[PBE] hexagonal Cr₄ZnGeC₂ in P-6m2: density of states within about 0.2 eV of the Fermi level = 0.818 states/eV per atom
[PBE] tetragonal HfTiO₄ in P-4m2 (remark: doubtful): mean electron effective mass = 1.13 m_e
[PBE0@PBE] Cd2ZnTe3 in Cmc21, +2% biaxial strain in the (010) plane, other dimensions held: calculated band gap = 2.1 eV
[PBEsol] LaGa2N3 in P-3m1: shear modulus (Hill average) = 37.97 GPa, Young's modulus (Hill average) = 105.7 GPa, elastic constant C11 = 226.0 GPa, elastic constant C12 = 129.3 GPa, elastic constant C13 = 105.2 GPa, elastic constant C33 = 344.6 GPa
[PET-OMAD-S (machine-learned potential)] orthorhombic GaAlPSb in Pmm2: volume = 24 Å³/atom
[PET-MAD-S 1.6 (machine-learned potential)] Th2Sn in I4/mcm: elastic constant C44 = 41.54 GPa, Poisson's ratio (Hill average) = 0.321, longitudinal speed of sound in a polycrystal = 3.046 km/s, transverse speed of sound in a polycrystal = 1.562 km/s, elastic Debye temperature = 166.8 K
[CHGNet 0.3.0 (machine-learned potential)] wurtzite LiF in P6₃mc, +1% biaxial strain in the (11-20) plane: energy relative to the unstrained cell = 0.280 meV/atom, mean in-plane stress, positive in tension = 0.450 GPa
[HSEsol] rhombohedral InScO₃ in R32: calculated smallest direct gap = 4.441 eV
[LAK] Bi₂Te₃, ultrathin sheet: ionization energy = 5.6 eV
[PBEsol] orthorhombic SiGe in Pmma, +3% biaxial strain in the (010) plane, other dimensions held: mean distance to the nearest neighbour = 2.437 Å, shortest distance from Si to its first shell of neighbours = 2.430 Å, longest distance from Si to its first shell of neighbours = 2.444 Å
[rSCAN] HfPd2Te4Se2 in P3m1, +1.6% biaxial strain in the (0001) plane, other dimensions held: density of states within about 0.2 eV of the Fermi level = 0.444 states/eV per atom
[PET-OMAD-S+D3(BJ) (machine-learned potential)] HfZr2TiO8 in Cmm2, -3% biaxial strain in the (001) plane: volume = 11 Å³/atom
[PET-OMat-S+D3(BJ) (machine-learned potential)] GaAlAsP in Pmm2, at 3 GPa: volume = 21 Å³/atom
[PBE] monoclinic TaNbO₅ in Pm, -1.5% uniaxial strain along [001]: calculated band gap = 1.9 eV
[r2SCAN] orthorhombic InBPAs in Pmm2 (remark: without LO-TO splitting): highest zone-center phonon frequency = 614 cm-1
[optB86b-vdW] rhombohedral IrCu₅ in R-3m, at 1.5 GPa: density of states within about 0.2 eV of the Fermi level = 0.594 states/eV per atom